Relaxed structures from a DFT study of Si on Al's site at the Al core of the 30° Shockley partial in AlAs (F-43m)

They can include metastable forms and reference structures, such as a clean host or a free molecule. Learned potentials proposed many of the starting structures, and made any amorphous part.

The defect in the dipole's cell (Al287As288Si, net moment 1 μB), relaxed in r2SCAN:
576
Lattice="21.4726 -19.6914 0.9582 20.3661 19.6914 -0.876 0 0 16.0645" pbc="T T T"
As 12.514 9.418 -0.382
Al 14.851 10.227 -0.258
Al 28.772 10.248 -0.314
As 17.217 6.141 -0.21
As 24.186 6.135 -0.179
Al 19.54 6.953 -0.177
Al 26.494 6.956 -0.236
As 19.517 9.411 -0.189
As 26.468 9.409 -0.235
Al 21.837 10.228 -0.183
As 14.88 12.694 -0.232
Al 17.215 13.507 -0.154
Al 24.159 13.511 -0.174
As 21.843 12.687 -0.145
As 17.279 15.968 -0.065
As 24.193 15.968 -0.095
Al 15.19 0.404 0.032
Al 19.615 16.804 -0.039
As 12.932 -0.438 0.091
Al 26.911 -2.864 0.215
Al 12.98 -2.896 0.27
As 31.675 -3.598 0.362
Al 10.741 -6.256 0.468
Al 31.669 -6.093 0.471
As 10.739 -3.846 0.477
As 8.406 -7.005 0.598
Al 6.135 -2.875 0.724
Al 34.012 -2.836 0.836
As 6.21 -0.409 0.883
Al 3.957 0.43 0.958
As 41.269 -0.423 1.069
Al 38.977 0.416 1.13
As 4.239 2.883 1.21
As 34.154 -0.349 1.292
Al 6.605 3.674 1.279
As 6.657 6.142 1.374
Al 34.563 3.734 1.488
As 34.575 6.18 1.516
Al 9.004 6.928 1.547
Al 11.348 10.259 1.604
As 11.43 2.809 1.662
As 32.228 2.969 1.664
As 13.704 6.133 1.703
Al 29.95 7.013 1.651
As 29.941 9.454 1.674
Al 13.748 3.668 1.777
Al 27.705 3.698 1.82
As 20.706 6.134 1.839
As 27.659 6.152 1.767
Al 16.034 6.95 1.784
Al 23.021 6.951 1.829
As 16.022 9.414 1.763
As 22.993 9.407 1.822
Al 18.351 10.228 1.818
Al 25.307 10.224 1.782
As 25.301 12.676 1.819
As 30.154 -0.373 1.929
As 18.456 2.861 1.885
As 25.413 2.862 1.886
Al 20.77 3.677 1.896
As 18.368 12.689 1.856
Al 20.693 13.511 1.873
Al 23.07 16.807 1.937
As 9.537 -0.599 1.998
As 23.259 -0.422 2.03
Al 18.601 0.407 2.042
Al 25.559 0.408 1.993
As 20.746 15.971 1.961
As 16.301 -0.415 2.084
Al 11.714 0.377 2.057
As 18.762 -16.814 2.21
Al 21.082 -15.984 2.172
As 21.148 -13.523 2.248
Al 21.14 -6.15 2.247
As 21.082 -3.692 2.174
Al 16.427 -2.87 2.201
Al 23.397 -2.876 2.178
Al 16.526 -12.697 2.309
Al 23.474 -12.704 2.256
As 16.529 -10.242 2.331
As 23.498 -10.241 2.282
Al 18.845 -9.423 2.284
Al 25.827 -9.426 2.324
As 18.824 -6.966 2.264
As 25.825 -6.959 2.294
Al 14.178 -6.154 2.344
As 14.129 -3.699 2.291
As 28.119 -3.66 2.268
Al 30.452 -2.83 2.321
Si 32.228 0.689 2.343
Al 28.154 -6.135 2.363
As 30.497 -10.279 2.464
Al 11.895 -9.442 2.46
As 11.88 -6.999 2.489
As 32.843 -6.948 2.508
Al 9.556 -2.962 2.453
Al 7.244 -6.197 2.621
Al 35.187 -6.162 2.722
As 7.254 -3.756 2.69
As 35.242 -3.692 2.809
Al 37.603 -2.893 2.909
Al 7.517 0.398 2.86
As 2.844 -0.419 2.972
Al 0.555 0.419 3.032
As 37.82 -0.436 3.114
Al 35.545 0.392 3.245
As 7.8 2.834 3.29
As 35.682 2.863 3.457
Al 33.437 7.003 3.542
Al 10.175 3.582 3.599
As 10.179 6.073 3.587
As 12.513 9.415 3.636
Al 31.108 3.844 3.689
As 31.105 6.264 3.655
Al 12.507 6.934 3.688
Al 28.781 10.247 3.701
As 14.943 2.852 3.823
As 28.865 2.877 3.823
As 17.211 6.133 3.807
As 24.189 6.138 3.835
Al 19.535 6.949 3.841
Al 26.496 6.966 3.781
As 19.515 9.408 3.828
As 26.471 9.418 3.781
Al 14.847 10.232 3.758
Al 21.836 10.228 3.834
As 14.869 12.702 3.786
Al 24.165 13.511 3.843
As 21.945 2.858 3.913
Al 17.27 3.673 3.875
Al 24.247 3.682 3.889
As 21.846 12.688 3.872
Al 17.206 13.508 3.866
As 24.21 15.973 3.924
As 19.797 -0.419 4.043
As 26.69 -0.423 4.031
Al 22.092 0.404 4.026
Al 28.97 0.411 3.969
As 17.26 15.97 3.963
Al 19.595 16.803 3.981
Al 15.093 0.4 4.072
As 22.222 -16.81 4.175
Al 17.622 -15.985 4.235
Al 24.558 -15.985 4.182
As 17.608 -3.696 4.203
As 24.581 -3.695 4.208
Al 19.912 -2.874 4.172
Al 26.9 -2.87 4.245
As 12.775 -0.43 4.171
As 17.673 -13.525 4.302
As 24.629 -13.522 4.267
Al 19.991 -12.702 4.263
Al 26.966 -12.712 4.329
As 20.006 -10.242 4.289
As 26.998 -10.242 4.345
Al 15.377 -9.424 4.349
Al 22.327 -9.425 4.285
As 15.356 -6.974 4.334
As 22.312 -6.966 4.263
Al 17.663 -6.151 4.273
Al 24.636 -6.154 4.288
Al 12.957 -2.882 4.297
As 13.071 -10.252 4.437
Al 29.333 -9.428 4.447
As 29.348 -6.946 4.395
As 31.719 -3.598 4.385
Al 10.702 -6.161 4.497
Al 31.679 -6.095 4.485
As 10.659 -3.693 4.517
As 8.4 -6.998 4.613
Al 6.167 -2.897 4.736
Al 34.093 -2.868 4.829
As 6.364 -0.431 4.88
Al 32.3 0.668 4.897
Al 4.056 0.416 4.971
As 41.211 -0.423 5.096
As 34.412 -0.448 5.249
Al 38.92 0.414 5.171
As 4.255 2.876 5.224
Al 6.609 3.68 5.284
As 6.659 6.146 5.385
Al 34.578 3.766 5.479
As 34.597 6.206 5.531
As 32.284 2.994 5.628
Al 9.004 6.931 5.559
Al 11.347 10.26 5.62
As 11.391 2.782 5.695
As 13.692 6.116 5.723
Al 29.948 7.017 5.69
As 29.94 9.455 5.697
Al 13.734 3.645 5.8
Al 27.696 3.701 5.823
As 27.656 6.155 5.782
Al 16.026 6.941 5.8
Al 23.024 6.95 5.845
As 16.017 9.406 5.776
As 22.993 9.405 5.838
Al 18.347 10.222 5.833
Al 25.307 10.219 5.801
As 25.297 12.671 5.839
As 30.287 -0.363 5.925
As 18.464 2.861 5.898
As 25.405 2.861 5.902
Al 20.777 3.678 5.913
As 20.709 6.134 5.854
As 18.366 12.684 5.869
Al 20.69 13.508 5.887
Al 23.061 16.808 5.946
As 16.342 -0.424 6.048
Al 18.631 0.408 6.032
Al 25.531 0.407 6.029
As 20.741 15.968 5.971
As 23.24 -0.424 6.055
As 18.747 -16.816 6.232
Al 21.07 -15.984 6.192
As 21.081 -3.693 6.194
Al 16.444 -2.879 6.204
Al 23.395 -2.877 6.197
Al 11.651 0.373 6.236
As 21.141 -13.523 6.265
Al 16.54 -12.682 6.325
Al 23.467 -12.7 6.273
As 23.495 -10.238 6.298
Al 18.851 -9.418 6.303
Al 25.825 -9.425 6.343
As 18.826 -6.963 6.284
As 25.824 -6.959 6.31
Al 14.191 -6.173 6.347
Al 21.142 -6.149 6.265
As 14.15 -3.719 6.278
As 28.128 -3.665 6.281
Al 30.457 -2.805 6.314
As 16.537 -10.231 6.35
As 11.894 -7.024 6.449
Al 28.154 -6.135 6.379
As 30.497 -10.278 6.478
Al 11.901 -9.462 6.452
As 32.839 -6.948 6.528
Al 7.242 -6.216 6.645
Al 9.544 -3.017 6.628
As 7.234 -3.773 6.732
Al 35.182 -6.163 6.752
As 35.23 -3.698 6.859
Al 37.582 -2.881 6.94
As 2.842 -0.416 6.944
Al 0.554 0.421 7.017
Al 7.354 0.43 6.985
As 9.536 -0.611 7.25
As 37.749 -0.418 7.17
Al 35.456 0.445 7.308
As 7.775 2.855 7.313
As 35.659 2.899 7.476
Al 10.165 3.599 7.63
As 10.171 6.083 7.604
Al 33.432 7.002 7.559
Al 31.117 3.751 7.661
As 31.118 6.199 7.662
Al 12.505 6.937 7.705
As 12.512 9.416 7.652
Al 28.774 10.237 7.721
As 14.966 2.856 7.835
As 28.851 2.886 7.822
As 17.216 6.142 7.822
Al 26.496 6.954 7.802
As 19.514 9.41 7.845
As 26.468 9.406 7.799
Al 14.849 10.226 7.775
As 14.875 12.692 7.803
Al 29.033 0.442 7.9
As 21.946 2.856 7.933
Al 17.284 3.684 7.887
Al 24.252 3.679 7.91
As 24.187 6.134 7.854
Al 19.54 6.952 7.857
Al 21.835 10.226 7.851
As 21.836 12.684 7.89
Al 17.209 13.507 7.88
Al 24.153 13.502 7.86
As 24.172 15.96 7.94
As 26.737 -0.412 8.02
As 17.27 15.969 7.973
Al 19.603 16.805 7.996
As 12.993 -0.465 8.128
As 19.776 -0.417 8.068
Al 15.238 0.411 8.057
Al 22.078 0.401 8.052
As 22.222 -16.81 8.187
Al 24.558 -15.984 8.193
As 17.601 -3.694 8.224
As 24.587 -3.691 8.222
Al 19.907 -2.872 8.191
Al 17.609 -15.982 8.257
As 17.673 -13.522 8.321
As 24.628 -13.523 8.278
Al 19.99 -12.701 8.283
Al 26.966 -12.719 8.346
As 20.007 -10.241 8.307
Al 22.328 -9.424 8.304
As 22.314 -6.965 8.28
Al 24.637 -6.15 8.303
Al 17.658 -6.15 8.291
Al 13.019 -2.928 8.302
Al 26.908 -2.863 8.252
As 26.996 -10.249 8.362
Al 15.371 -9.426 8.368
As 15.348 -6.972 8.356
As 29.342 -6.952 8.412
As 31.694 -3.599 8.397
As 13.058 -10.242 8.457
Al 29.33 -9.432 8.463
Al 10.751 -6.31 8.496
Al 31.67 -6.088 8.502
As 10.782 -3.9 8.5
As 8.407 -7.016 8.63
Al 6.11 -2.902 8.756
Al 34.048 -2.824 8.86
As 6.147 -0.43 8.915
Al 3.905 0.44 9.005
As 41.249 -0.423 9.103
Al 38.958 0.413 9.166
As 4.233 2.886 9.247
As 34.212 -0.379 9.26
Al 6.6 3.677 9.318
As 6.653 6.143 9.409
Al 34.544 3.755 9.513
As 34.589 6.2 9.549
Al 9 6.931 9.582
Al 11.345 10.262 9.637
As 11.441 2.816 9.688
As 32.238 3.018 9.659
As 13.707 6.138 9.735
Al 29.958 7.004 9.687
As 29.944 9.446 9.708
As 9.599 -0.62 9.797
Al 13.764 3.675 9.809
As 27.665 6.143 9.799
Al 16.037 6.954 9.818
As 16.021 9.417 9.797
Al 25.311 10.224 9.816
As 30.083 -0.431 9.933
As 18.463 2.862 9.916
As 25.421 2.859 9.92
Al 20.776 3.678 9.93
Al 27.72 3.686 9.856
As 20.71 6.135 9.871
Al 23.026 6.951 9.863
As 22.996 9.407 9.855
Al 18.35 10.23 9.851
As 18.363 12.691 9.89
As 25.305 12.677 9.85
Al 20.688 13.51 9.908
Al 25.565 0.404 10.027
As 20.734 15.971 9.996
Al 23.056 16.805 9.975
As 16.33 -0.418 10.11
As 23.263 -0.422 10.065
Al 11.795 0.395 10.06
Al 18.624 0.409 10.074
As 18.751 -16.816 10.245
Al 21.07 -15.985 10.208
As 21.083 -3.691 10.209
Al 16.446 -2.874 10.232
Al 23.398 -2.876 10.21
As 21.142 -13.525 10.282
Al 16.532 -12.686 10.343
Al 23.467 -12.706 10.291
As 23.491 -10.245 10.315
Al 18.849 -9.419 10.318
As 18.827 -6.963 10.299
As 25.812 -6.971 10.327
Al 21.142 -6.148 10.28
As 14.153 -3.715 10.324
As 28.098 -3.691 10.298
Al 30.417 -2.835 10.33
Al 32.212 0.666 10.32
As 16.535 -10.233 10.366
Al 25.82 -9.433 10.359
Al 14.19 -6.17 10.375
Al 28.139 -6.152 10.395
Al 9.577 -3.022 10.434
As 30.495 -10.278 10.496
Al 11.902 -9.459 10.493
As 11.894 -7.02 10.518
As 32.839 -6.947 10.541
Al 7.25 -6.204 10.654
As 7.26 -3.755 10.713
Al 35.182 -6.162 10.759
Al 7.502 0.399 10.807
As 35.237 -3.699 10.85
Al 37.592 -2.887 10.947
As 2.809 -0.421 11.01
Al 0.524 0.42 11.071
As 37.807 -0.432 11.157
Al 35.513 0.375 11.254
As 7.824 2.819 11.309
As 35.661 2.856 11.48
Al 10.197 3.591 11.637
As 10.182 6.079 11.616
Al 33.435 7.004 11.575
Al 31.14 3.827 11.699
As 31.107 6.255 11.695
Al 12.511 6.94 11.721
As 12.513 9.419 11.669
Al 28.786 10.241 11.736
As 28.888 2.859 11.85
As 17.215 6.137 11.839
Al 26.504 6.963 11.812
As 26.475 9.416 11.813
Al 14.847 10.236 11.794
As 14.866 12.706 11.825
As 14.953 2.858 11.854
As 21.95 2.858 11.948
Al 17.277 3.677 11.906
Al 24.255 3.679 11.921
As 24.195 6.136 11.868
Al 19.539 6.951 11.872
As 19.518 9.411 11.859
Al 21.839 10.23 11.866
As 21.849 12.69 11.903
Al 17.203 13.512 11.901
Al 24.168 13.514 11.875
As 24.217 15.975 11.949
Al 28.988 0.384 11.977
As 17.253 15.974 12
Al 19.589 16.804 12.019
As 19.802 -0.417 12.085
As 26.692 -0.424 12.07
Al 15.116 0.406 12.083
Al 22.101 0.403 12.065
As 22.214 -16.81 12.209
Al 24.551 -15.985 12.22
As 17.61 -3.694 12.243
As 24.575 -3.698 12.241
Al 19.915 -2.872 12.209
As 12.807 -0.434 12.159
Al 17.599 -15.992 12.267
As 17.67 -13.529 12.335
As 24.625 -13.523 12.301
Al 19.986 -12.704 12.298
As 20.003 -10.244 12.324
Al 22.324 -9.427 12.32
As 22.308 -6.968 12.297
Al 24.631 -6.156 12.321
Al 17.664 -6.149 12.309
Al 12.966 -2.89 12.314
Al 26.894 -2.872 12.271
Al 26.963 -12.715 12.367
As 26.996 -10.246 12.379
Al 15.378 -9.423 12.385
As 15.357 -6.972 12.375
As 29.345 -6.951 12.426
As 31.703 -3.591 12.406
As 13.072 -10.249 12.479
Al 29.331 -9.431 12.481
Al 10.708 -6.168 12.51
Al 31.672 -6.084 12.515
As 10.67 -3.701 12.511
As 8.405 -7 12.647
Al 6.175 -2.888 12.766
Al 34.078 -2.857 12.861
As 6.383 -0.423 12.863
Al 32.276 0.664 12.905
Al 4.066 0.413 12.976
As 41.194 -0.422 13.144
Al 38.898 0.412 13.214
As 34.405 -0.446 13.295
As 4.262 2.871 13.251
Al 6.622 3.662 13.318
As 6.665 6.134 13.413
Al 34.565 3.764 13.504
As 34.596 6.206 13.563
Al 9.007 6.928 13.594
As 11.415 2.807 13.716
As 32.282 2.99 13.676
Al 29.957 7.005 13.727
As 29.943 9.449 13.737
Al 11.346 10.264 13.653
Al 13.745 3.661 13.832
Al 27.708 3.695 13.835
As 13.701 6.128 13.754
As 27.662 6.15 13.815
Al 16.033 6.948 13.832
As 16.022 9.412 13.809
Al 25.31 10.223 13.831
As 18.463 2.862 13.932
As 25.414 2.859 13.935
Al 20.776 3.678 13.944
As 20.71 6.135 13.886
Al 23.025 6.951 13.875
As 22.996 9.407 13.869
Al 18.352 10.226 13.865
As 18.371 12.687 13.9
As 25.302 12.675 13.87
Al 20.696 13.511 13.919
As 30.276 -0.367 13.976
As 20.751 15.971 14
Al 23.075 16.811 13.976
As 16.322 -0.418 14.087
As 23.249 -0.423 14.099
Al 18.617 0.407 14.067
Al 25.546 0.404 14.067
Al 21.062 -15.986 14.226
As 21.081 -3.691 14.232
Al 16.431 -2.873 14.237
Al 23.395 -2.877 14.231
Al 11.647 0.382 14.178
As 18.738 -16.818 14.263
As 21.138 -13.525 14.299
Al 23.464 -12.702 14.308
As 23.493 -10.24 14.331
Al 18.849 -9.417 14.337
As 18.825 -6.961 14.321
As 25.821 -6.963 14.342
Al 21.14 -6.148 14.3
As 14.134 -3.707 14.318
As 28.119 -3.672 14.308
Al 30.44 -2.799 14.334
Al 16.537 -12.682 14.357
As 16.536 -10.23 14.387
Al 25.823 -9.428 14.375
Al 14.182 -6.161 14.381
Al 28.15 -6.139 14.408
As 30.497 -10.28 14.511
Al 11.896 -9.447 14.488
As 11.883 -7.004 14.487
As 32.836 -6.943 14.559
Al 9.555 -2.968 14.608
Al 7.245 -6.199 14.677
Al 35.176 -6.154 14.79
As 7.248 -3.758 14.757
As 35.216 -3.683 14.9
Al 37.574 -2.879 14.978
As 9.591 -0.589 14.979
As 2.866 -0.415 14.965
Al 0.574 0.419 15.045
Al 7.427 0.412 14.979
As 37.725 -0.416 15.231
Al 35.427 0.457 15.332
As 7.788 2.846 15.343
As 35.656 2.901 15.506
As 10.177 6.079 15.635
Al 33.43 7.002 15.587
Al 10.172 3.589 15.66
Al 31.116 3.728 15.681
As 31.124 6.18 15.716
Al 12.506 6.938 15.737
Al 29.049 0.458 15.92
As 14.961 2.857 15.87
As 28.845 2.894 15.859
Al 17.277 3.683 15.92
Al 24.25 3.68 15.937
As 21.944 2.856 15.965
As 19.764 -0.416 16.104
As 26.759 -0.412 16.074
Al 22.068 0.401 16.085
As 22.228 -16.811 16.214
Al 24.565 -15.988 16.223
Al 19.898 -2.871 16.224
Al 17.611 -15.984 16.291
As 24.632 -13.525 16.308
Al 19.989 -12.702 16.316
As 20.008 -10.242 16.34
Al 22.329 -9.424 16.337
As 22.316 -6.964 16.313
Al 17.65 -6.146 16.325
Al 24.64 -6.149 16.336
As 17.589 -3.689 16.258
As 24.59 -3.689 16.256
As 17.67 -13.524 16.353
Al 26.971 -12.723 16.374
As 26.998 -10.251 16.392
Al 15.366 -9.421 16.401
As 15.339 -6.966 16.391
As 29.341 -6.951 16.443
As 13.052 -10.238 16.493
Al 29.332 -9.433 16.496
